tetragonal ordered YTe0.5Se0.5(110) slab (space group P4mm), 14.5 Å slab / r2SCAN meta-GGA / surface energy per unit area 0.44 J/m^2
BaPt4In6 (space group I-42m) / GGA-PBEsol / volume per atom 22.5 Å3/atom
Hg2PoTe (space group P4/mmm) / r2SCAN meta-GGA / volume per atom 29.4 Å3/atom
monoclinic As2MgPd7Sb2 (space group C2/m) / r2SCAN meta-GGA / unit-cell parameter a 5.510 Å / b 5.510 Å / length of lattice vector c 15.30 Å / density ρ 8.448 g/cm3 / mean NN distance 2.534 Å / conventional unit-cell parameter β 100.3 degrees